First-principles data

Calculations on substitutional As on the Te site in CaLaCuSe2Te [Cmcm, No. 63] (sublattice concentration 1/6) with MACE-MPA-0 (machine-learned potential) yield a ΔE_sub of 0.47 eV.

Calculations on substitutional Fe on the Ir site in A15 Nb3Ir (sublattice concentration 1/8) with DFT-r2SCAN yield a ΔE_sub of 2.33 eV.

With PET-MAD-S 1.6 (machine-learned potential), we obtain for substitutional Sr on the Y site (site 2 of 3) in LaY5N6 [C2/m, No. 12] (sublattice concentration 1/20) a ΔE_sub of 2.46 eV.

Calculations on substitutional Cu on the Ag site in NbAgIn2 [P4/mmm, No. 123] (sublattice concentration 1/8) with DFT-HSE06 (remark: doubtful: it includes the strain energy of another functional's geometry) yield a ΔE_sub of -0.06 eV.